orthorhombic ScCuBaS3 in No. 63
functional: derived from AMSET without the carriers' screening of phonons (r²SCAN's bands fitted to HSE06's, with spin-orbit coupling), and from the phonons' Boltzmann equation (r²SCAN)
maximum n-type thermoelectric figure of merit at 600 K (κL scaled from 300 K): 0.13

HfTaCN in P4/mmm
functional: r²SCAN with the coupling to phonons
Sommerfeld constant γ from r2SCAN: 5.75 mJ/(mol K²)